formula, symmetry, functional, result
SrTi2F10, #15, DFT (r2SCAN), titanium 3d occupation number per atom 1.7; band center ε_3d − E_VBM of occupied Ti states -2.99 eV; fluorine 2p occupation number per atom 5.5; band center ε_2p − E_VBM of occupied F states -1.82 eV
2H-NbS2, P63/mmc, r2SCAN+rVV10, niobium 4d occupation number per atom 4.0; sulfur 3p occupation number per atom 4.4; band center ε_3p − E_VBM of occupied S states -3.00 eV